{"formula": "copper nickel iridium sulfide (CuNiIrS4)", "sg": "Imma, orthorhombic", "case": "manganese incorporated on the nickel sublattice, 1 of 4 replaced", "xc": "HISS", "net spin magnetisation per cell [μB]": 3, "largest on-site spin moment [μB]": 3.583}
{"formula": "magnesium vanadium oxide (Mg2V2O7)", "sg": "C2/c, monoclinic", "case": "neutral oxygen vacancy (site 3 of 4), supercell size: 44 atoms, reference: pure elements", "xc": "HSE", "remark": "doubtful: it includes the strain energy of another functional's geometry", "formation energy E_f [eV]": 5.1}
{"formula": "Pt9CuSn2", "sg": "P4/mmm", "case": "neutral Sn vacancy, 24-atom cell, from the pure elements", "xc": "r²SCAN", "formation energy E_f [eV]": 2.5}
{"formula": "scandium hafnium nitride (ScHf3N4)", "sg": "Pm-3m, cubic", "case": "neutral nitrogen vacancy (next to 6 Hf), calculated in a cell of 32 atoms", "xc": "SCAN+rVV10", "electronic DOS in a window of about ±0.4 eV centered on the Fermi energy [states/eV per atom]": 0.275}
{"formula": "calcium silver germanide (CaAgGe2)", "case": "slab model of the (010) surface, ~8 Å thick, indexed on the ordered crystal's axes, outermost Ag replaced by Au", "xc": "v2-sregTM", "work function Φ [eV]": 4.1}
{"formula": "La-Hf-Zr-Pt compound La2HfZrPt2", "sg": "C2/c, monoclinic", "case": "neutral platinum-on-hafnium antisite, calculated in a cell of 24 atoms", "xc": "r²SCAN", "electronic DOS in a window of about ±0.4 eV centered on the Fermi energy [states/eV per atom]": 0.905}
{"formula": "Ta-Co-Al compound TaCo4Al5", "sg": "P4/mmm, tetragonal", "case": "(101)-oriented surface, 11.1-Å-thick slab", "xc": "GGA-PBEsol", "electronic DOS in a window of about ±0.2 eV centered on the Fermi energy [states/eV per atom]": 0.649}
{"formula": "Pt-Pd-Au compound PtPd2Au", "sg": "C2/m, monoclinic", "xc": "GGA-PBEsol", "remark": "doubtful: it relaxed to a cell whose proportions differ from the given one's by over 8%", "electronic DOS in a window of about ±0.2 eV centered on the Fermi energy [states/eV per atom]": 1.478, "Fermi velocity averaged over the Fermi surface [10⁵ m/s]": 2.969, "modulus of rigidity (Hill average) [GPa]": 55.32, "Young's modulus (Voigt–Reuss–Hill average) [GPa]": 153.0, "elastic modulus C11 [GPa]": 317.6, "elastic modulus C12 [GPa]": 178.4}
{"formula": "Sc-Rh-Pd-Ga compound Sc3Rh2PdGa3", "sg": "P31m, trigonal", "case": "neutral gallium vacancy, calculated in a cell of 27 atoms", "xc": "rev-vdW-DF2", "electronic DOS in a window of about ±0.4 eV centered on the Fermi energy [states/eV per atom]": 0.643}
{"formula": "francium rubidium bromide (Fr4RbBr5)", "sg": "Immm, orthorhombic", "case": "(100)-oriented surface, 5.1-Å-thick slab", "xc": "HSEsol", "calculated bandgap [eV]": 4.9}
{"formula": "Ti-Nb-Au compound TiNbAu", "sg": "P4/nmm, tetragonal", "case": "(100)-oriented surface, 8.3-Å-thick slab", "xc": "r²SCAN", "mean nearest-neighbor separation [Å]": 2.700, "film thickness t from the outermost nuclear positions [Å]": 6.695, "shortest interatomic distance [Å]": 2.666}
{"formula": "B2 RuAl", "sg": "Pm-3m", "case": "In substituting for Ru, 1 in 16", "xc": "r²SCAN", "substitutional energy [eV]": 0.9}
{"formula": "double perovskite Ba2NiMoO6", "xc": "GGA-PBEsol", "Poisson's ratio (Voigt–Reuss–Hill average)": 0.283, "polycrystalline longitudinal sound velocity [km/s]": 6.004, "shear sound speed (polycrystalline) [km/s]": 3.301, "elastic Debye temperature θ_D [K]": 469.5}
{"formula": "hafnium tin sulfide (Hf2SnS6)", "sg": "P-31m, trigonal", "case": "two-dimensional (2D) nanosheet, 3 monolayers", "xc": "r2SCAN+D3(BJ)", "cleavage energy E_cl [J/m^2]": 0.3}
{"formula": "majindeite (Mg2Mo3O8)", "case": "vanadium incorporated on the molybdenum sublattice, 1 of 6 replaced", "xc": "SOGGA11", "net spin magnetisation per cell [μB]": 0.998, "largest on-site spin moment [μB]": 0.543}
{"formula": "manganese nickel nitride (MnNiN2)", "sg": "I-42d, tetragonal", "case": "copper incorporated on the nickel sublattice, 1 of 8 replaced", "xc": "MACE-MPA-0 (machine-learned potential)", "substitutional energy [eV]": 0.5}
{"formula": "Ba-Ag-Zn compound Ba2AgZn7", "sg": "P-4m2, tetragonal", "xc": "HSE", "electronic DOS in a window of about ±0.4 eV centered on the Fermi energy [states/eV per atom]": 0.548}
{"formula": "LiCuGa2Se4", "sg": "I-42m", "case": "Si substituting for Ga, 1 in 10", "xc": "GGA-PBEsol", "substitutional energy [eV]": 1.5}
{"formula": "magnesium cadmium selenide (MgCd2Se3)", "sg": "P-3m1, trigonal", "case": "(10-10)-oriented surface, 13.7-Å-thick slab", "xc": "DFT-LDA", "E_vac − E_VBM [eV]": 5.9}
{"formula": "vanadium ruthenium germanide (V5RuGe2)", "sg": "P-4m2, tetragonal", "case": "iron incorporated on the ruthenium sublattice, 1 of 4 replaced", "xc": "r2SCAN+rVV10", "electronic DOS in a window of about ±0.4 eV centered on the Fermi energy [states/eV per atom]": 0.577}
{"formula": "Hf1 S2 Te2 Zr1", "sg": "C2/m, monoclinic", "xc": "rVV10", "electronic DOS in a window of about ±0.2 eV centered on the Fermi energy [states/eV per atom]": 0.152, "modulus of rigidity (Hill average) [GPa]": 19.41, "Young's modulus (Voigt–Reuss–Hill average) [GPa]": 47.99, "Poisson's ratio (Voigt–Reuss–Hill average)": 0.236}
{"formula": "gallium aluminum antimonide (Ga5Al3Sb8)", "sg": "Cmm2, orthorhombic", "case": "silicon incorporated on the antimony sublattice (next to 3 Al and 1 Ga), 1 of 16 replaced", "xc": "HSE", "calculated largest E_g near the Fermi energy [eV]": 0.995, "calculated HOMO-LUMO energy gap ΔE_HL [eV]": 0.000}
{"formula": "Cd2 Cu4 Se1 Si2 Te7", "sg": "P1, triclinic", "xc": "PET-MAD-S 1.6 (machine-learned potential)", "bulk elastic modulus [GPa]": 50}
{"formula": "Y-Zn-Ga compound Y4ZnGa3", "sg": "Imm2, orthorhombic", "case": "(100)-oriented surface, 9.9-Å-thick slab", "xc": "r2SCAN+rVV10", "electronic DOS in a window of about ±0.2 eV centered on the Fermi energy [states/eV per atom]": 0.902}